First-principles data

According to PBEsol, Ho<sub>2</sub>Cu<sub>4</sub>GaSi<sub>3</sub> (space group P4mm) has a resistivity at 300 K of 10.7 μΩ cm. According to PBEsol, La<sub>3</sub>Bi<sub>2</sub>Te (space group Immm) has a resistivity at 300 K of 26.3 μΩ cm. According to r2SCAN, Mg2Ti5C3 (space group R-3m) has a resistivity at 300 K of 19.7 μΩ cm. At the r2SCAN level, Mg<sub>2</sub>Pd<sub>7</sub>Hg<sub>3</sub> (space group I4/mmm) shows a resistivity at 300 K of 10.5 μΩ cm.